DFT results

compound; space group; case; theory; remark; result
LiCo(SO4)F; P-1; -; r2SCAN+U; without LO-TO splitting; highest phonon wavenumber at q = 0 (without LO–TO splitting) 1174 cm-1
CuSmBaS3; Cmcm; mobile electrons; r2SCAN + SOC; -; "900 K Seebeck coefficient when doped to 1e+18 carriers per cubic centimeter -583 μV/K; 900 K Seebeck coefficient when doped to 1e+19 carriers per cubic centimeter -386 μV/K; 900 K Seebeck coefficient when doped to 1e+20 carriers per cubic centimeter -197 μV/K; 900 K Seebeck coefficient when doped to 1e+21 carriers per cubic centimeter -62 μV/K"
Sr5Ru4O15; P-3c1; -; r2SCAN and HSE06; -; "ν of the strongest IR band 556 cm-1; integrated intensity of the strongest infrared absorption band 9598 km/mol; sum of infrared (IR) band intensities 33097 km/mol; frequency of the highest polar LO mode 779 cm-1"
ZrNa2Ge2O7; P-1; -; r2SCAN meta-GGA; -; static dielectric constant κ 12